Computed values

amorphous HfO2 with 6.7 OH per nm², then modified (added HCl: 0.8 per nm²), recoil ejection of Cl from the surface, kick along the outward normal to the Cl atom, which has 1 Cl-Hf bond to the surface and lies 1.27 Å below the highest atom, 1.19 nm² cell at 0 K, one trajectory after a recoil of 6.928 eV
functional: r2SCAN molecular dynamics
remark: a learned potential made the glass
change in potential energy ΔU at t = 8.7 fs: 0.40 eV
change in potential energy ΔU at t = 17.7 fs: 1.02 eV
change in potential energy ΔU at t = 26.7 fs: 1.58 eV
change in potential energy ΔU at t = 35.7 fs: 2.03 eV
change in potential energy ΔU at t = 46.2 fs: 2.43 eV
change in potential energy ΔU at t = 56.7 fs: 2.77 eV

p(2×2)-reconstructed clean Si(100) with buckled dimers, one impact of a neutral 50 eV Kr atom, incident along the normal, aimed at a point 0.1 Å from the highest Si atom, on a line that passes 0.10 Å from Si at the top and 1.82 Å from Si 1.4 Å below the top, slab at 0 K, depths below the host's highest atom, negative above it
functional: r2SCAN molecular dynamics
remark: one trajectory, not a mean
change in potential energy ΔU at t = 1.2 fs: 0.01 eV
change in potential energy ΔU at t = 7.3 fs: 0.20 eV
change in potential energy ΔU at t = 13.4 fs: 1.10 eV
change in potential energy ΔU at t = 19.5 fs: 3.60 eV
change in potential energy ΔU at t = 26.2 fs: 11.79 eV
change in potential energy ΔU at t = 27.6 fs: 11.98 eV